compound; space group; system; method; remark; result
RbMo2O4; P21/m; -; HSE06 hybrid DFT; -; calculated band gap Eg 0.68 eV
BiZn6Al6Ir5O24; P-3m1; -; r2SCAN meta-GGA; -; mean atomic volume 10.8 A^3/atom
BiInO4H2; Cm, monoclinic; -; HSE06 hybrid DFT; -; calculated band gap Eg 2.78 eV
TcZnO3F3; Pmn2_1, orthorhombic; (110) slab; HSE06, as a correction to r²SCAN+rVV10; -; "HSE06 ionisation potential (IP) 9.76 eV; electron affinity χ of the lowest-energy surface calculated with HSE06 5.83 eV"
Ag2LiSbS4; I-4, tetragonal; -; r²SCAN+rVV10; -; "ρ 4.29 g/cc; E_compound − E_competing phases 23 meV/atom; cohesive energy (E_coh) 3.30 eV atom⁻¹"
Ti3MgN4; Pm-3m, cubic; (100) slab; the study of adsorption in HSE06+D4 (starting from r²SCAN's structures); on one of two sides that nearly tie; O adsorption energy (HSE06+D4) -0.05 eV
ThNi2; P6/mmm; (10-11) surface, no spin; r2SCAN meta-GGA; -; surface formation energy 1.30 J/m^2
KNb13O33; Pmmm; -; r2SCAN meta-GGA; -; enthalpy of formation -2.86 eV atom⁻¹
TaCsP2; C2/c, monoclinic; (010) slab; r2SCAN meta-GGA; -; ionization potential (IP) 3.64 eV
Al2Hg2Pd2Ni; Cmmm, orthorhombic; (010) slab, no spin; r2SCAN meta-GGA; -; work function 4.33 eV
Be2BPN4; Pc; -; r2SCAN meta-GGA; -; "ρ 3.32 g/cc; E_compound − E_competing phases 31 meV/atom; cohesive energy (E_coh) 5.73 eV atom⁻¹"
AlGaSc2O6; P2_1/c, monoclinic; F_i defect; the study of a defect (r²SCAN, against HSE06's band edges); -; "E_form (mid-gap Fermi level, growth conditions favoring the defect) 3.85 eV; formation energy of interstitial F at mid-gap, referenced to elemental F 0.71 eV"
InLa3N2; P6_3/mmc, hexagonal; (11-20) slab; r2SCAN meta-GGA; -; work function 2.51 eV
TlHf2B3; P-6m2, hexagonal; -; r2SCAN meta-GGA; -; "ρ 12.35 g/cc; E_compound − E_competing phases 42 meV/atom; cohesive energy (E_coh) 6.33 eV atom⁻¹; electronic DOS g(EF) 0.32 per eV per atom"
Mo2Mg2C; P-3m1, trigonal; -; r²SCAN-L; -; "μ0M 0.00 T; unsigned degree of spin polarisation at EF 0.00 %"
Ruddlesden-Popper Sr2HfO4; I4/mmm; -; r2SCAN meta-GGA; -; "modulus of rigidity (G) 77 GPa; E 195 GPa"